Compound & System & Theory & Result \\
\hline
the first transition state in the aqueous oxidation of the Si-Si bond of Si(SiH3)F2-SiH3 (a cluster model of silicon) by HOCl & 3 further explicit waters, etchant at 1 mol/L, multistep oxidation; at this point: Si-O forms and H transfer & B3LYP-D4/C-PCM & Si–Si(leaving group) distance 2.354 Å; magnitude of the imaginary vibrational frequency 436 cm-1; length of the forming Si–O bond 2.266 Å; attack angle relative to the bond to the leaving group 87 degrees \\
first intermediate in the aqueous cleavage of the Si-Si bond of SiH(OH)2-SiH3 (a cluster model of silicon) by HF2⁻ & 3 further explicit waters, etchant at 1 mol/L, associative path; at this point: adduct & B3LYP-D4/C-PCM & Si–Si(leaving group) distance 2.359 Å; new Si–F bond length 1.777 Å; angle of the new bond relative to the bond to the leaving group 87 degrees \\